Formula & System & Method & Remark & O 1s core-level binding energy (CLBE, Fermi-level reference, aligned to one measured peak) [eV] \\
\hline
clean (0001) surface of ruthenium & O atom (bonded to N, and to Ru of the surface) of intact adsorbed Co(CO)3(NO), coverage 0.99 per nm² & RPBE ΔSCF on r2SCAN+rVV10 geometries & its lab check passed, but had no case like this; partly dissociated, with a bond stretched by over 18% & 530.65 \\